Sc2Se in No. 63 by r²SCAN => imaginary dielectric function ε2 (interband only) at 3 eV 7.0, imaginary dielectric function ε2 (interband only) at 5 eV 6.5
Zr2Zn2GaAl in No. 187 by r²SCAN => L* value 75, CIE 1976 a* coordinate 2, colour coordinate b* 5, CIELAB chroma C* 5
V8C3N2 in No. 12 by r²SCAN => number of 3d electrons per vanadium atom in filled states 3.7, DOS-weighted average of E − EF over occupied V 3d states -2.63 eV, number of 2p electrons per carbon atom in filled states 3.3, DOS-weighted average of E − EF over occupied C 2p states -4.75 eV, number of 2p electrons per nitrogen atom in filled states 4.1, DOS-weighted average of E − EF over occupied N 2p states -6.32 eV
NbSeCl in No. 160 by r²SCAN+rVV10 => number of 4d electrons per niobium atom in filled states 4.1, band center ε_4d − E_VBM of occupied Nb states -2.84 eV, number of 4p electrons per selenium atom in filled states 4.3, band center ε_4p − E_VBM of occupied Se states -3.26 eV, number of 3p electrons per chlorine atom in filled states 5.2, band center ε_3p − E_VBM of occupied Cl states -5.91 eV
Ni2AuIn in No. 123 by r²SCAN => avg. Bader vol. (Ni) 12.1 Å3, avg. Bader vol. (Au) 18.8 Å3, avg. Bader vol. (In) 14.5 Å3
ScPd7Sb2 in No. 139 by r²SCAN => number of 3d electrons per scandium atom in filled states 1.7, DOS-weighted average of E − EF over occupied Sc 3d states -2.77 eV, number of 4d electrons per palladium atom in filled states 9.3, DOS-weighted average of E − EF over occupied Pd 4d states -3.20 eV, number of 5s electrons per antimony atom in filled states 1.6, DOS-weighted average of E − EF over occupied Sb 5s states -10.19 eV
NaLiOsBr6 in P-31c by r²SCAN+rVV10 => largest magnetic moment from the spin density integrated over an atomic sphere 1.23 μ_B
Ba3InGe in No. 69 by r²SCAN => μ_0M_s 0.015 T, DOS spin polarization at EF 11 %
Ti3Ni2Cu in Cmmm by r²SCAN => average Ti Bader charge 1.27 e, average Ni Bader charge -1.38 e, average Cu Bader charge -1.04 e
La2Ir4GaP3 in P-4m2 by r²SCAN => formation enthalpy -1.03 eV/atom
TiNi4Zn in F-43m by r²SCAN => elastic constant C11 282 GPa, elastic constant C12 152 GPa, elastic constant C44 106 GPa
SrCaNp2O8 in No. 13 by r²SCAN => volume per atom 13.4 Å^3/atom